Simulation summary

Na4OBr2 (I4/mmm)
functional: DFT-HSE06
computed electronic band gap: 3.47 eV

orthorhombic Cu4Si2Sr (Cmmm)
functional: DFT-r2SCAN
volume: 15.7 Å^3/atom

indium antimonide
functional: derived from HSE06, and from the study of doping limits (r²SCAN+rVV10, against HSE06's band edges)
energy span from the hole-doping limit to the electron-doping limit: 1.89 eV

OsSi (Pm-3m), (110) surface
functional: DFT (LDA)
surface energy γ: 2.15 J/m2